First-principles data

| crystal | symmetry | functional | enthalpy of mixing ΔH_mix from the Imm2 end members Nb2GeSe and Ta2GeSe [meV/atom] |
|---|---|---|---|
| Ge2Nb3Se2Ta | C2, No. 5 | PBE | 1.571 |